r²SCAN+SOC run on GaZn2La3 [P4/mmm], Li_Zn, 1 in 8 finished: near-Fermi-level density of states (DOS, window half-width ≈ 0.4 eV) = 0.867 states/eV per atom
hybrid DFT (HSE06) run on Sr3Pt4Al4 [I-42m] finished: near-Fermi-level density of states (DOS, window half-width ≈ 0.4 eV) = 0.352 states/eV per atom
MS-B86bl run on SnNi2U2 [P4/mbm] finished: near-Fermi-level density of states (DOS, window half-width ≈ 0.4 eV) = 1.803 states/eV per atom, spin polarisation near the Fermi level = 36.20 %, maximum site-projected spin moment = 0.835 μB
vdW-DF3-opt1 run on PtRhSr2N [P4/mmm] finished: near-Fermi-level density of states (DOS, window half-width ≈ 0.4 eV) = 0.412 states/eV per atom
DFT (r2SCAN) run on Cu3Mg2Ge [P6_3/mmc], Ni_Cu, 1 in 18 finished: near-Fermi-level density of states (DOS, window half-width ≈ 0.4 eV) = 0.220 states/eV per atom
hybrid DFT (HSE06) run on AlCu2CaS4 [I-42m], V_Al (q = 0), 32-atom cell finished: near-Fermi-level density of states (DOS, window half-width ≈ 0.4 eV) = 0.355 states/eV per atom
DFT (r2SCAN) run on NiAs-type ScTe [P63/mmc], Ag substituting for Sc, 1 in 18 finished: near-Fermi-level density of states (DOS, window half-width ≈ 0.4 eV) = 0.686 states/eV per atom
DFT (PBEsol) run on In3Zr5 [Cmmm], Mg_In (next to 4 In and 8 Zr), 16.7% Mg finished: near-Fermi-level density of states (DOS, window half-width ≈ 0.4 eV) = 0.912 states/eV per atom
DFT (r2SCAN) run on PtNi4CuAl6 [P4mm], neutral Al vacancy (next to 6 Al, 2 Cu and 6 Ni), 24-atom cell finished: near-Fermi-level density of states (DOS, window half-width ≈ 0.4 eV) = 0.423 states/eV per atom
r²SCAN-L run on Ga4Ir2RuSr [R-3m] finished: near-Fermi-level density of states (DOS, window half-width ≈ 0.4 eV) = 0.387 states/eV per atom
HSE06+D3(BJ) run on Ta2Se [P4/nmm], Mg_Ta (13-fold site), 1 in 16 finished: near-Fermi-level density of states (DOS, window half-width ≈ 0.4 eV) = 0.314 states/eV per atom
DFT (PBEsol) run on RhRu5 [P-6m2], V_Ru (q = 0) (site 1 of 3), 54-atom cell finished: near-Fermi-level density of states (DOS, window half-width ≈ 0.4 eV) = 0.905 states/eV per atom